First-principles data

r2SCAN+rVV10 predicts that the (1 0 0) surface of SiNBr (space group P21/c, No. 14) has an ionization potential of 6.9 eV.

r2SCAN meta-GGA predicts that the (1 1 1) surface of Cs2SnGeCl6 (space group Fm-3m, No. 225) has an ionization potential of 4.6 eV.

r2SCAN meta-GGA predicts that the (1 1 2) surface of orthorhombic perovskite ScAlO3 has an ionization potential of 6.8 eV.

r2SCAN meta-GGA gives the (0 1 1) surface of monoclinic GeO2 an ionization potential of 8.0 eV.

r2SCAN+rVV10 predicts that the (10-12) surface of HgAs2O6 (space group P-31m, No. 162) has an ionization potential of 7.6 eV.

r2SCAN meta-GGA predicts that the (1 1 0) surface of NaAl22As13Te14 (space group F-43m, No. 216) has an ionization potential of 4.9 eV.

r2SCAN+rVV10 predicts that the (1 0 0) surface of Zr2P4O11F6 (space group C2/m, No. 12) has an ionization potential of 8.1 eV.

r2SCAN+D4 predicts that the (1 1 1) surface of S (space group Pa-3, No. 205) has an ionization potential of 6.1 eV.

r2SCAN meta-GGA gives the (1 1 1) surface of Sc2Ti2O7 (space group C2/m, No. 12) an ionization potential of 6.9 eV.

r2SCAN+rVV10 gives the (1 0 2) surface of HgBeSe2 (space group I-42d, No. 122) an ionization potential of 5.9 eV.

r2SCAN meta-GGA gives the (0 0 1) surface of BaMn2P2 (space group I4/mmm, No. 139) an ionization potential of 1.2 eV.

r2SCAN+rVV10 gives the (1 0 0) surface of Hg2PoTe (space group Pbam, No. 55) an ionization potential of 4.7 eV.

r2SCAN meta-GGA gives the (1 1 0) surface of MgAl2O4 (space group I-42m, No. 121) an ionization potential of 6.6 eV.

r2SCAN meta-GGA predicts that the (1 1 0) surface of Y2Be2ZrO7 (space group C2/c, No. 15) has an ionization potential of 5.9 eV.

r2SCAN meta-GGA gives the (01-11) surface of Sc2IrO6 (space group P321) an ionization potential of 5.9 eV.

r2SCAN meta-GGA predicts that the (0 0 1) surface of Cs4Fe2Mo2O11 (space group P21/m, No. 11) has an ionization potential of 3.3 eV.

r2SCAN+rVV10 predicts that the (1 0 0) surface of CoBr2 (space group Pna21, No. 33) has an ionization potential of 6.8 eV.

r2SCAN+rVV10 predicts that the (100) surface of α-As2Te3 (space group C2/m) has an ionization potential of 4.9 eV.

r2SCAN+rVV10 predicts that the (1 0 1) surface of LiCa2BiO (space group P4/mmm, No. 123) has an ionization potential of 3.0 eV.

When AlAs (F-43m) is measured, the ionisation energy is 6 eV. r2SCAN meta-GGA predicts that the (10-10) surface of wurtzite AlAs (space group P63mc, No. 186) has an ionization potential of 5.6 eV.

r2SCAN meta-GGA predicts that the (001) surface of Li2TaO3(OH) (space group I-4) has an ionization potential of 7.1 eV.

r2SCAN meta-GGA gives the (010) surface of K3SiTe3 (space group C2/m) an ionization potential of 3.3 eV.

r2SCAN meta-GGA gives the (110) surface of Li4C3 (space group C2/m) an ionization potential of 2.3 eV.

r2SCAN+U+rVV10 gives the (100) surface of CuFe2GeC2O4F12 (space group C2/c) an ionization potential of 8.8 eV.

r2SCAN meta-GGA predicts that the (1 0 0) surface of YCr2ZrO6 (space group P21, No. 4) has an ionization potential of 3.5 eV.

r2SCAN+rVV10 predicts that the (001) surface of NbMoO3BrF4 (space group P-1) has an ionization potential of 8.2 eV.

r2SCAN+rVV10 gives the (0001) surface of LiYZn2S4 (space group P-3m1, No. 164) an ionization potential of 4.7 eV.